First-principles data

Task: estimate the r2SCAN result for an O atom (bonded to 2 In and 1 Zn; 3.42 Å from the defect) at interstitial H (charge +1; as a hydroxyl; nearest metals In at 2.5 Å, Zn at 2.5 Å, Zn at 2.5 Å, Ga at 2.7 Å and Ga at 3.0 Å) in amorphous In-Ga-Zn-O (In:Ga:Zn = 3:1:2) (remark: such values missed their lab check; a learned potential made the glass).
Answer: ¹⁷O quadrupolar coupling constant C_Q 6.08 MHz and electric field gradient asymmetry parameter 0.51